DFT results

In2Al2N3P [Pmm2] by LDA => electronic DOS in a window of about ±0.2 eV centered on the Fermi energy 0.077 states/eV per atom